{"compound": "CuPt-ordered GaAlAs2", "space_group": "R3m", "system": "neutral As interstitial, 28-atom cell", "method": "PW91", "remark": "doubtful: the moment doesn't fit the electron count, so bands are partly filled on this k-mesh", "M_tot per cell [μB]": 0.765, "largest local spin magnetic moment μ_spin [μB]": 0.112}